Computed values

Compound; Symmetry; Theory; Result
wurtz-stannite AgCd2GaSe4; Pmn21; r2SCAN+rVV10; "number of electrons in occupied 4p states per Ga atom 1.7; number of electrons in occupied 4p states per Se atom 4.9; DOS-weighted average of E − E_VBM over occupied Se 4p states -2.48 eV"
Ba2V2OSe2F2; I4/mmm, no. 139; r2SCAN meta-GGA; mean V spin magnetic moment including the spin polarization it induces 3 μ_B
TlBiTe2; R-3m; r2SCAN+rVV10; "stiffness matrix element C11 68.5 GPa; stiffness matrix element C12 17.2 GPa; stiffness matrix element C13 26.1 GPa; stiffness matrix element C33 43.3 GPa; stiffness matrix element C44 31.2 GPa; stiffness matrix element C14 17.2 GPa"
SrCaN; C2/m, no. 12; r2SCAN+rVV10; "average Bader volume of Sr 26.9 Å^3; average Bader volume of Ca 30.2 Å^3; average Bader volume of N 22.4 Å^3"